Computed values

Crystal	Space group	Functional	Remark	Enthalpy of mixing ΔH_mix from the R3m end members In3AlP3Sb and Ga3AlP3Sb [meV/atom]
AlGa2InP3Sb	No. 6	PBEsol+D3	doubtful: it includes the strain energy of another functional's geometry	17.55